Calculated properties

Calculations on a Bi substitutional on Hf (BiHf) in orthorhombic ordered Hf0.25Zr0.75N (No. 65) (1/4 substitution) with PET-OMat-S (machine-learned potential) yield an energy of substitution of 7.0 eV.

Calculations on a Bi substitutional on Sn (BiSn) in stannite Cu2ZnSnS4 (1/4 substitution) with PBE yield an energy of substitution of 1.0 eV.

Calculations on Mo substituting for Ti in HfZrTi2N4 (P-1) (1 in 8) with LDA (remark: doubtful: it includes the strain energy of another functional's geometry) yield an energy of substitution of 2.9 eV.

With r2SCAN+D3(BJ)-ATM+SOC, we obtain for an As substitutional on S (AsS) (site 3 of 4) in orthorhombic ordered W0.25Mo0.75S2 (No. 25) (1/16 substitution) (remark: doubtful: it includes the strain energy of another functional's geometry) an energy of substitution of 2.2 eV.